DFT results

a-InGaZnO4 slab with a surface OH concentration of 6.9 per nm², reaction O-InEt2* + H2O → O-InEt(OH)* + C2H6 (co-reactant's ligand exchange; following O-H* + InEt3 → O-InEt2* + C2H6; the grafted In is bonded to two O of the surface), 1.16 nm² supercell; r2SCAN+rVV10 (remark: one patch of a glass that a learned potential made; other bonds change too); product bond length r(In–O) for the newly formed bond: 2.15 Å